- bare (0001)-oriented α-Al2O3 substrate, ordered monolayer of the carboxylic acid C11H5F17O2 (R-COOH → RCOO* + H*, R = 1H,1H,2H,2H-perfluorodecyl, H* on a surface anion), 2.04 molecules per nm², 2 per cell: rev-vdW-DF2 (remark: a surface atom has sunk, which raises the work function, and another form may be as low) n(gauche) for the tail bonds 0 per cell, average number of bonds formed with the substrate 2 per molecule, mean molecule–substrate oxygen–aluminum bond distance 1.85 angstrom, bond length between the molecule's anchoring F atom and the substrate Al 2.02 angstrom
- adsorbate-free Cu(111) surface, ordered monolayer of the phosphonic acid C8H19O3P (R-PO(OH)2 → RPO3H* + ½ H2, R = octyl), 5.21 molecules per nm², 2 per cell: rev-vdW-DF2 n(gauche) for the tail bonds 0 per cell, average number of bonds formed with the substrate 3 per molecule, mean molecule–substrate oxygen–copper bond distance 2.16 angstrom